With hybrid DFT (HSE06), we obtain for a substitutional Be impurity at the B site adjacent to a missing N atom in h-BN (#194) (at the measured lattice, charge -1, spin 1/2, about C2v symmetry, nucleus: Be with 2 N at 1.58 Å, part of the defect, 2.23 Å from the atom with the most spin) an isotropic ⁹Be hyperfine coupling a of 0.83 MHz, an axial ⁹Be hyperfine coupling b (A∥ = a + 2b) of -0.74 MHz, a net spin on the atom (in its Voronoi cell) of 0.090 electrons and a net p spin on the atom (in its PAW sphere) of 0.020 electrons.
Calculations on a substitutional Be impurity at the Si site in 4H-SiC (4H polytype, charge 0, spin 1, on the hexagonal site of Si, about Cs symmetry, nucleus: Be with 3 C at 1.77 to 2.06 Å, part of the defect, 2.06 Å from the atom with the most spin) with hybrid DFT (HSE06) yield an isotropic ⁹Be hyperfine coupling a of 4.89 MHz, an axial ⁹Be hyperfine coupling b (A∥ = a + 2b) of 0.87 MHz, a quadrupole coupling eQVzz/h of ⁹Be of -1.39 MHz, a field-gradient asymmetry η of 0.43, a net spin on the atom (in its Voronoi cell) of 0.129 electrons and a net s spin on the atom (in its PAW sphere) of -0.006 electrons.
Calculations on a substitutional Al impurity at the Ga site adjacent to a substitutional Be impurity at the Ga site in beta-Ga₂O₃ (charge 0, spin 1/2, on the Ga site with 4 O at a mean 1.84 Å and the Ga site with 6 O at a mean 2.00 Å, about C1 symmetry, nucleus: Be with 3 O at 1.60 to 1.65 Å, part of the defect, 2.01 Å from the atom with the most spin) with hybrid DFT (HSE06) yield an isotropic ⁹Be hyperfine coupling a of 1.96 MHz, an axial ⁹Be hyperfine coupling b (A∥ = a + 2b) of -0.98 MHz, a quadrupole coupling eQVzz/h of ⁹Be of 1.39 MHz, a field-gradient asymmetry η of 0.08, a net spin on the atom (in its Voronoi cell) of -0.006 electrons and a net s spin on the atom (in its PAW sphere) of -0.001 electrons.
Calculations on a substitutional Be impurity at the Al site adjacent to a substitutional Zr impurity at the Al site in wurtzite AlN (#186) (charge +1, spin 1/2, about C1 symmetry, nucleus: Be with 3 N at 1.68 to 1.72 Å, part of the defect, 2.61 Å from the atom with the most spin) with hybrid DFT (HSE06) yield an isotropic ⁹Be hyperfine coupling a of 1.11 MHz, an axial ⁹Be hyperfine coupling b (A∥ = a + 2b) of -0.57 MHz, a quadrupole coupling eQVzz/h of ⁹Be of 2.02 MHz, a field-gradient asymmetry η of 0.24, a net spin on the atom (in its Voronoi cell) of 0.007 electrons and a net s spin on the atom (in its PAW sphere) of -0.001 electrons.